Relaxed structures from a DFT study of Al on Y's site next to F on O's site in Y2O3 (Ia-3)

They can include metastable forms, forms that only their symmetry keeps from distorting, and reference structures, such as a clean host or a free molecule. Many lattices were held, and may come from another functional. Learned potentials proposed many of the starting structures, and made any amorphous part.

A supercell with the defect (1 Al, 1 F, 47 O and 31 Y atoms, charge -1), relaxed in r2SCAN:
80
Lattice="0 10.6089 0 0 0 -10.6089 -10.6089 0 0" pbc="T T T"
Y -2.6 2.332 -10.59
Y -5.29 5.368 -10.586
O -9.105 6.658 -9.567
O -1.51 9.223 -9.588
O -3.791 3.96 -9.546
O -6.826 1.409 -9.415
O -9.561 3.763 -9.276
O -6.356 9.142 -9.255
O -1.022 1.45 -9.242
O -4.222 6.844 -9.22
O -3.939 1.091 -9.11
O -6.658 4.258 -9.143
O -1.365 6.335 -9.147
O -9.241 9.565 -9.104
Y -5.307 2.662 -8.257
Y -0.005 7.949 -8.321
Y -8.31 5.25 -8.008
Y -2.978 5.318 -7.953
Y -2.336 10.593 -7.996
Y -7.628 10.596 -7.939
Y -10.604 2.636 -7.645
Y -5.313 7.972 -7.637
O -9.263 1.012 -6.815
O -1.379 4.245 -6.799
O -6.687 6.312 -6.819
O -3.967 9.57 -6.794
O -4.252 3.819 -6.667
O -9.577 6.762 -6.705
O -1.08 9.102 -6.704
O -6.35 1.482 -6.615
O -1.555 1.37 -6.377
O -9.115 3.913 -6.375
O -3.829 6.682 -6.347
O -6.837 9.186 -6.336
Y -7.927 7.514 -5.373
Y -0.085 0.079 -5.318
Y -8.021 2.274 -5.271
Y -2.687 2.983 -5.279
Y -5.298 5.265 -5.283
Y -0.012 5.274 -5.303
Y -2.668 8.295 -5.307
Y -5.36 10.581 -5.269
F -9.263 9.114 -4.499
O -1.515 6.664 -4.277
O -3.881 1.361 -4.244
O -6.829 3.892 -4.238
O -9.768 1.64 -4.116
O -1.088 3.82 -3.919
O -6.343 6.791 -3.946
O -4.265 9.11 -3.92
O -6.866 0.893 -3.771
O -3.954 4.252 -3.801
O -9.23 6.378 -3.82
O -1.375 9.556 -3.81
Y -0.038 7.932 -2.961
Y -5.381 2.601 -2.883
Y -2.338 5.278 -2.652
Y -2.991 0.012 -2.639
Y -7.596 5.327 -2.647
Y -10.575 2.595 -2.354
Y -5.346 7.999 -2.308
Al -7.462 0.644 -2.059
O -6.834 9.619 -1.567
O -1.338 1.028 -1.506
O -9.183 4.205 -1.529
O -3.949 6.396 -1.508
O -4.102 1.548 -1.375
O -6.252 4.001 -1.388
O -1.091 6.741 -1.412
O -9.023 1.203 -1.224
O -9.751 8.874 -1.247
O -1.46 3.914 -1.056
O -3.873 9.266 -1.056
O -6.804 6.744 -1.047
Y -7.801 2.929 -0.121
Y -10.578 10.549 -0.082
Y -5.361 0.141 -0.038
Y -10.578 5.274 -0.032
Y -2.655 7.631 -0.03
Y -8.007 8.317 -0.03

A supercell with the defect (1 Al, 1 F, 47 O and 31 Y atoms, charge -1), relaxed in HSE06:
80
Lattice="0 10.6089 0 0 0 -10.6089 -10.6089 0 0" pbc="T T T"
Y -2.597 2.329 -10.592
Y -5.292 5.367 -10.587
O -9.109 6.657 -9.567
O -1.509 9.222 -9.584
O -3.792 3.958 -9.546
O -6.818 1.409 -9.415
O -9.564 3.771 -9.267
O -6.357 9.147 -9.252
O -1.026 1.45 -9.24
O -4.225 6.842 -9.221
O -3.937 1.09 -9.113
O -6.659 4.255 -9.144
O -1.368 6.339 -9.146
O -9.239 9.562 -9.108
Y -5.305 2.66 -8.26
Y -0.004 7.949 -8.324
Y -8.314 5.25 -8.008
Y -2.983 5.318 -7.954
Y -2.331 10.594 -7.995
Y -7.624 10.597 -7.942
Y -10.606 2.639 -7.642
Y -5.312 7.974 -7.634
O -9.262 1.019 -6.818
O -1.382 4.247 -6.797
O -6.686 6.317 -6.818
O -3.964 9.567 -6.791
O -4.252 3.821 -6.667
O -9.572 6.758 -6.707
O -1.081 9.106 -6.706
O -6.352 1.478 -6.618
O -1.554 1.37 -6.376
O -9.121 3.915 -6.375
O -3.831 6.682 -6.349
O -6.834 9.186 -6.337
Y -7.925 7.508 -5.377
Y -0.086 0.082 -5.321
Y -8.024 2.273 -5.271
Y -2.687 2.988 -5.278
Y -5.297 5.266 -5.282
Y -0.013 5.276 -5.305
Y -2.667 8.298 -5.308
Y -5.359 10.582 -5.27
F -9.276 9.098 -4.511
O -1.513 6.666 -4.271
O -3.886 1.362 -4.242
O -6.826 3.893 -4.235
O -9.775 1.644 -4.123
O -1.089 3.827 -3.92
O -6.345 6.787 -3.946
O -4.262 9.112 -3.921
O -6.862 0.9 -3.772
O -3.949 4.255 -3.807
O -9.23 6.376 -3.823
O -1.377 9.555 -3.813
Y -0.043 7.925 -2.961
Y -5.381 2.603 -2.879
Y -2.332 5.277 -2.651
Y -2.993 0.013 -2.64
Y -7.594 5.327 -2.647
Y -10.573 2.594 -2.357
Y -5.342 7.997 -2.305
Al -7.453 0.648 -2.053
O -6.831 9.615 -1.561
O -1.336 1.029 -1.507
O -9.183 4.204 -1.526
O -3.946 6.394 -1.502
O -4.098 1.546 -1.375
O -6.26 4.002 -1.386
O -1.093 6.735 -1.41
O -9.025 1.208 -1.221
O -9.759 8.868 -1.246
O -1.457 3.912 -1.054
O -3.873 9.264 -1.06
O -6.799 6.747 -1.049
Y -7.798 2.929 -0.12
Y -10.58 10.543 -0.085
Y -5.358 0.142 -0.037
Y -10.579 5.272 -0.03
Y -2.654 7.625 -0.027
Y -8.01 8.319 -0.032

A supercell with the defect (1 Al, 1 F, 47 O and 31 Y atoms, charge -1), relaxed in PBEsol:
80
Lattice="0 10.6089 0 0 0 -10.6089 -10.6089 0 0" pbc="T T T"
Y -2.601 2.325 -10.594
Y -5.292 5.364 -10.588
O -9.116 6.659 -9.567
O -1.504 9.22 -9.583
O -3.8 3.956 -9.545
O -6.812 1.408 -9.42
O -9.567 3.777 -9.267
O -1.028 1.448 -9.24
O -4.224 6.836 -9.219
O -6.359 9.146 -9.249
O -3.934 1.095 -9.116
O -6.663 4.254 -9.146
O -1.37 6.338 -9.149
O -9.238 9.56 -9.108
Y -5.305 2.661 -8.265
Y -0.006 7.949 -8.325
Y -8.319 5.252 -8.007
Y -2.987 5.317 -7.954
Y -2.328 10.595 -7.997
Y -7.62 10.596 -7.941
Y 0.001 2.639 -7.64
Y -5.312 7.972 -7.63
O -9.261 1.02 -6.814
O -1.384 4.245 -6.792
O -6.689 6.315 -6.814
O -3.963 9.567 -6.791
O -4.251 3.823 -6.669
O -9.574 6.755 -6.709
O -1.084 9.112 -6.708
O -6.352 1.476 -6.62
O -1.548 1.373 -6.379
O -9.125 3.913 -6.377
O -3.834 6.683 -6.35
O -6.827 9.185 -6.336
Y -7.925 7.507 -5.377
Y -0.086 0.084 -5.321
Y -8.021 2.274 -5.274
Y -2.685 2.992 -5.28
Y -5.297 5.267 -5.283
Y -0.013 5.276 -5.304
Y -2.666 8.301 -5.31
Y -5.353 10.584 -5.273
F -9.28 9.099 -4.519
O -1.508 6.667 -4.272
O -3.878 1.365 -4.242
O -6.819 3.893 -4.236
O -9.762 1.642 -4.114
O -1.089 3.826 -3.918
O -6.345 6.784 -3.944
O -4.261 9.115 -3.922
O -6.844 0.91 -3.776
O -3.949 4.255 -3.809
O -9.229 6.377 -3.826
O -1.377 9.554 -3.816
Y -0.041 7.928 -2.965
Y -5.376 2.604 -2.891
Y -2.33 5.279 -2.653
Y -2.996 0.01 -2.641
Y -7.593 5.324 -2.648
Y -10.574 2.596 -2.349
Y -5.339 7.994 -2.303
Al -7.455 0.656 -2.047
O -6.82 9.613 -1.554
O -1.339 1.03 -1.502
O -9.184 4.203 -1.519
O -3.946 6.394 -1.499
O -4.108 1.537 -1.376
O -6.262 3.995 -1.389
O -1.095 6.74 -1.412
O -9.034 1.219 -1.202
O -9.748 8.875 -1.247
O -1.46 3.913 -1.059
O -3.869 9.26 -1.062
O -6.797 6.741 -1.049
Y -7.803 2.939 -0.115
Y -10.581 10.543 -0.081
Y -5.354 0.133 -0.032
Y -10.582 5.273 -0.03
Y -2.655 7.622 -0.026
Y -8.008 8.317 -0.029

A supercell with the defect (1 Al, 1 F, 47 O and 31 Y atoms, charge -1), relaxed in RPBE:
80
Lattice="0 10.6089 0 0 0 -10.6089 -10.6089 0 0" pbc="T T T"
Y -2.603 2.332 -10.591
Y -5.293 5.366 -10.586
O -3.787 3.961 -9.552
O -9.102 6.654 -9.572
O -1.518 9.226 -9.588
O -6.834 1.406 -9.424
O -9.567 3.756 -9.279
O -6.351 9.136 -9.26
O -1.022 1.459 -9.243
O -4.228 6.85 -9.223
O -3.943 1.084 -9.107
O -6.659 4.261 -9.136
O -1.364 6.33 -9.138
O -9.244 9.568 -9.095
Y -5.308 2.66 -8.259
Y -0.006 7.949 -8.319
Y -8.312 5.251 -8.007
Y -2.979 5.317 -7.953
Y -2.336 10.593 -7.995
Y -7.628 10.594 -7.941
Y -10.606 2.639 -7.646
Y -5.314 7.972 -7.639
O -9.266 1.01 -6.823
O -1.378 4.25 -6.804
O -6.687 6.312 -6.825
O -3.968 9.572 -6.803
O -4.257 3.811 -6.665
O -9.582 6.773 -6.698
O -1.072 9.097 -6.698
O -6.343 1.49 -6.617
O -1.561 1.366 -6.369
O -9.112 3.918 -6.372
O -3.824 6.678 -6.343
O -6.842 9.19 -6.334
Y -7.926 7.518 -5.371
Y -0.081 0.081 -5.313
Y -8.021 2.275 -5.274
Y -2.688 2.983 -5.278
Y -5.299 5.265 -5.283
Y -0.013 5.276 -5.301
Y -2.665 8.293 -5.308
Y -5.357 10.58 -5.273
F -9.215 9.15 -4.457
O -3.872 1.357 -4.25
O -1.52 6.662 -4.279
O -6.837 3.896 -4.245
O -9.762 1.643 -4.11
O -1.086 3.815 -3.92
O -6.34 6.797 -3.949
O -4.266 9.1 -3.926
O -6.861 0.885 -3.785
O -3.959 4.256 -3.796
O -9.233 6.378 -3.813
O -1.37 9.559 -3.803
Y -0.035 7.935 -2.956
Y -5.386 2.595 -2.889
Y -2.34 5.279 -2.652
Y -2.991 0.01 -2.641
Y -7.599 5.325 -2.648
Y -10.577 2.595 -2.354
Y -5.346 7.997 -2.309
Al -7.463 0.649 -2.058
O -6.835 9.605 -1.58
O -1.339 1.023 -1.513
O -9.19 4.209 -1.536
O -3.952 6.392 -1.513
O -4.112 1.554 -1.376
O -6.251 3.988 -1.387
O -1.09 6.75 -1.408
O -9.034 1.207 -1.208
O -9.75 8.877 -1.245
O -1.472 3.918 -1.05
O -3.866 9.268 -1.053
O -6.811 6.735 -1.041
Y -7.805 2.927 -0.124
Y -10.581 10.548 -0.079
Y -5.364 0.138 -0.042
Y -10.581 5.273 -0.031
Y -2.657 7.631 -0.029
Y -8.007 8.316 -0.03
